Within r2SCAN+DMFT at 600 K with a fixed double counting, Cr3MnAl2 in P4mm (remark: with mostly assumed scattering) is found to have a paramagnet's electronic thermal conductivity at 600 K by DMFT of 14.8 W/(m K).